DFT results

Cs2AgAs (Cmcm, no. 63) / DD-RSH-CAM / theoretical VBM–CBM gap 2.04 eV
CdFeSn (P4/nmm, no. 129) / TASK / theoretical VBM–CBM gap 0.00 eV
CoNi5 (Cmmm, no. 65) / HSEsol / density of electronic states g(E) within roughly 0.2 eV on either side of the Fermi level 0.367 states/eV per atom / DOS spin polarization near EF -41.46 % / max. atomic spin moment ms 2.165 μ_B
ScTiP2 (R-3m), at 10 GPa / GGA-PBEsol (remark: without LO-TO splitting) / highest-frequency Γ mode without LO–TO splitting 426 cm-1